First-principles data

We ran r2SCAN meta-GGA on monoclinic YInO3 (Cm) and found that its electron effective mass is 0.35 m_0.
When monoclinic ordered AlP0.4As0.6 (C2) is calculated with DFT (PBEsol), the static dielectric constant ε0 is 11.1.
When tetragonal AuNiSn (P4/nmm) is calculated with r2SCAN meta-GGA, the E_form is -0.08 eV/atom.
We ran MS-B86bl on AgAlSiSe4 (I-4) (+2% uniaxial strain along [001]) and found that its E_strained − E_unstrained is 0.862 meV atom⁻¹ and its uniaxial stress (tension positive) is 0.579 GPa.
When orthorhombic ordered Cs0.75Rb0.25Br (Cmmm) (uniaxial strain ε = +2% along [001]) is calculated with HSE06 hybrid DFT, the theoretical smallest direct gap is 5.407 eV.
We ran PET-MAD-S 1.6 (machine-learned potential) on rhombohedral Mg3Pb4S7 (R-3m) and found that its elastic constant C44 is 46.09 GPa, its isotropic Poisson ratio (VRH) is 0.266, its polycrystalline longitudinal sound velocity is 4.338 km/s, its polycrystalline transverse sound velocity is 2.449 km/s and its Debye temperature from elastic constants is 286.5 K.
We ran r2SCAN meta-GGA on Ge3C (R-3m) (+1.6% biaxial strain in the (0001) plane) and found that its cell length a is 3.699 Å, its unit-cell parameter c is 35.94 Å, its ρ is 5.378 g/cm3, its ⟨dNN⟩ is 2.137 Å, its shortest C–neighbor distance in the first coordination shell is 1.992 Å and its longest C–X distance (X = first-shell neighbor) is 2.215 Å.
When MgNiPdAl (I4/mmm) is calculated with DFT (PBEsol), the polycrystalline longitudinal sound velocity is 5.288 km/s, the polycrystalline transverse sound velocity is 2.595 km/s and the Debye temperature from elastic constants is 361.1 K.
When orthorhombic Ta5Pt (Cmmm) is calculated with DFT (PBEsol), the average volume per atom is 17.1 Å^3/atom.
We ran revTPSS on tetragonal Rb2CdO2 (I4/mmm) (remark: doubtful: it includes the strain energy of another functional's geometry) and found that its E_form is -1.02 eV/atom.
We ran r2SCAN+rVV10 on monoclinic AgBS2 (C2/c) ((001) biaxial strain, ε = -3%) and found that its theoretical smallest direct gap is 2.141 eV.
We ran rev-vdW-DF2+SOC on tetragonal VRuPt2 (P4/mmm) (with the lattice vectors of VFePt2) and found that its density of states N(E) averaged over approximately EF ± 0.2 eV is 1.105 states/eV per atom.